Calculated properties

hcp hafnium (P6$_3$/mmc, #194), -0.5% biaxial strain in the (10-10) plane by r²SCAN (remark: without LO-TO splitting) → top zone-centre optical mode 99 cm^-1
tetragonal SiTiV (P4/nmm, #129) by MACE-MPA-0 (machine-learned potential) (remark: doubtful: the cell is unstable against strain in DFT) → G$_H$ 53.03 GPa, isotropic Young's modulus in the Voigt–Reuss–Hill (VRH) scheme 141.1 GPa, elastic modulus C$_{11}$ 168.8 GPa, elastic modulus C$_{12}$ 161.8 GPa, elastic modulus C$_{13}$ 70.46 GPa, elastic modulus C$_{33}$ 306.1 GPa
orthorhombic iron monoboride (FeB) (Cmcm, #63), +6.75% shear strain between [100] and [001] by HSE (remark: doubtful: the cells may be in different spin or electronic states, so their differences needn't come from the stated change) → lowest zone-center optical phonon frequency (negative if imaginary) 92.37 cm^-1
orthorhombic Al$_3$Ru$_2$Ti (Amm2, #38) by r²SCAN → crystal density 6.430 g/cc, mean nearest-neighbour (NN) spacing 2.590 angstrom, a-axis lattice constant 4.393 angstrom, b lattice parameter 4.412 angstrom, lattice parameter c 8.818 angstrom, Al–neighbour distance averaged over the 14 closest atoms 2.831 angstrom
tetragonal CoLaNiP$_2$ (I$\bar{4}$m2, #119) by r²SCAN (remark: doubtful: two programs disagree under PBEsol) → lattice parameter c 11.13 angstrom
cubic In$_2$Rh (Fm$\bar{3}$m, #225) by HSE → average v$_F$ 10.67 10⁵ m/s
NiCo2Sn2 (P3m1) by HSE → B$_0$ 155 GPa
trigonal Al$_2$ScSi$_2$ (P$\bar{3}$m1, #164) by PET-OMAD-S (machine-learned potential) → B$_0$ 84 GPa
Nb3ZrS5Te3 (P3m1) by rVV10 → elastic modulus C$_{33}$ 50.81 GPa, elastic modulus C$_{44}$ 13.43 GPa, Poisson's ratio (Hill) 0.258
MnRh2Al3 (P4/mmm), +1% biaxial strain in the (110) plane by MS1 → net magnetization 0.3 μ_B/atom
orthorhombic AuK$_3$O$_2$ (Ibam, #72), on the lattice of K3AgO2 by r²SCAN+D3(BJ) → calculated band gap 2.5 eV
trigonal BaILuO$_6$ (P312, #149) by r²SCAN → lowest zone-center optical phonon frequency (negative if imaginary) 68.24 cm^-1, average high-frequency dielectric constant 3.184, directionally averaged long-wavelength refractive index 1.784, birefringence Δn (n$_e$ − n$_o$) -0.129
kesterite Cu$_2$GeTe$_4$Zn by HSE → calculated band gap 0.5 eV
tetragonal Hf$_3$Se$_2$ (I4/mmm, #139) by r²SCAN+D3(BJ) → density of states within about 0.4 eV of the Fermi energy 0.321 states/eV per atom, ω$_{max}$(Γ) of the simulation cell 219.5 cm^-1
tetragonal AlGa$_2$InSb$_4$ (P$\bar{4}$2m, #111), +1% biaxial strain in the (001) plane by HSE → calculated band gap 0.6 eV
orthorhombic Al$_3$As$_5$B$_2$ (Imm2, #44), -3% biaxial strain in the (100) plane by r²SCAN → lowest zone-center optical phonon frequency (negative if imaginary) 79.12 cm^-1